{"formula": "amorphous InGaZnO4 quenched at 3 K/ps", "case": "O atom (of a hydroxyl; neighbours Zn at 2.01 Å (which has 4 O), Zn at 2.03 Å (4 O), In at 2.19 Å (6 O); H at 1.004 Å; 1.0 Å from the defect) at interstitial H (charge +1; as a hydroxyl; nearest metals Zn at 2.4 Å, Zn at 2.4 Å, In at 2.6 Å, Zn at 2.7 Å and In at 2.9 Å)", "xc": "r2SCAN ΔSCF", "remark": "a learned potential made the glass; without the cell's charged background, about 0.2 eV higher per unit of positive charge", "EB(O 1s) − ⟨EB(O 1s, defect-free film)⟩ [eV]": 1.22}